According to WC, orthorhombic Fe5Sn (Cmmm) (lattice fixed to that of Fe5Ge) has a magnetic moment per atom of 1.73 μB/atom.